Calculated properties

According to r2SCAN, a neutral N interstitial defect in Ir4La8Ba (P-1) (26-atom simulation cell) has a mean density of states in a window of roughly ±0.4 eV centred on EF of 0.768 states/eV per atom.
According to HSE06, In replacing Zn in Zn3Co2Sc3 (P31m) (1 out of 9) (remark: doubtful: it relaxed to a cell whose proportions differ from the given one's by over 8%) has a mean density of states in a window of roughly ±0.4 eV centred on EF of 0.483 states/eV per atom.
According to mBEEF, a neutral missing Fe atom (next to 8 Fe) in Fe7Ti (Im-3m) (32-atom simulation cell) (remark: doubtful) has a mean density of states in a window of roughly ±0.4 eV centred on EF of 0.728 states/eV per atom, a spin polarisation near the Fermi level of -46.91 %, a net spin magnetization integrated over the cell of 60.82 μB and a largest local spin magnetic moment μ_spin of 2.721 μB.
According to HSE06, ZnRh4Hf2Sc (R-3m) has a mean density of states in a window of roughly ±0.4 eV centred on EF of 0.418 states/eV per atom.
According to HSE12, InVNbC (P-3m1) has a mean density of states in a window of roughly ±0.4 eV centred on EF of 0.359 states/eV per atom.
At the HSE06 level, a neutral H interstitial in CsPd2F5 (C2/c) (32-atom cell) shows a mean density of states in a window of roughly ±0.4 eV centred on EF of 0.129 states/eV per atom.
At the HSE06 level, ZrTiN2 (P4mm) shows a mean density of states in a window of roughly ±0.4 eV centred on EF of 0.315 states/eV per atom.
According to r2SCAN, a neutral missing N atom in Zr6C3N2 (C2/m) (33-atom simulation cell) has a mean density of states in a window of roughly ±0.4 eV centred on EF of 0.296 states/eV per atom.